Within SG4, In2 S1 Se1 (P4/mmm) (1/1 SL) is found to have a formation enthalpy of -0.40 eV/atom.
Within r2SCAN, TaNbFe intermetallic (Fmmm) is found to have a volume of 15.5 Å³ per atom.
Pd4Al3Ga3 (P2/c) (2 + 2 superlattice) was studied in PET-OMat-S (machine-learned potential), where its K_0 equals 111 GPa.
Y2GaSn2 (Immm) was studied in r2SCAN, where its cell parameter a equals 4.134 Å, its b lattice parameter equals 6.897 Å, its c lattice constant equals 8.952 Å, its density equals 6.310 g/cc, its mean nearest-neighbor separation equals 2.984 Å and its mean bond length at the Ga site for 8-fold coordination equals 3.038 Å.
Within PBEsol, As2 Cu1 La1 Na1 Ni1 (P3m1) (1/1 SL) is found to have a formation enthalpy of -0.65 eV/atom.
GaInSeS (P3m1) was studied in RPA@r2SCAN, where its formation enthalpy equals -0.70 eV/atom.
Within optB88-vdW, the barium cobalt germanide Ba2CoGe (R3m) is found to have a density of states within about 0.4 eV of the Fermi energy of 1.166 states/eV per atom.
Within r2SCAN+D3(BJ), the rubidium copper gold carbide Rb2CuAuC4 (P4/mmm) (1/1 SL) is found to have a hole conductivity effective mass (directional harmonic mean) of 0.863 m_0.
Within r2SCAN+D4, Ba4ZnCd intermetallic (P4/mmm) (1/1 SL) (remark: doubtful: it includes the strain energy of another functional's geometry) is found to have a formation enthalpy of -0.18 eV/atom.
Within HSE06, Sc6Ru4FeCo (Pmmm) (1 + 1 superlattice) is found to have a magnetic moment of 0.21 μB/atom.
B27-titanium monoboride was studied in SCAN+rVV10 (remark: doubtful: it includes the strain energy of another functional's geometry), where its formation enthalpy equals -0.89 eV/atom. Measurements on TiB (Pnma) find a formation enthalpy of -167.2 kJ/mol (SHS calorimetry).
Within LDA, RuIn2 intermetallic (P4/mmm) is found to have a density of states within about 0.4 eV of the Fermi energy of 0.484 states/eV per atom.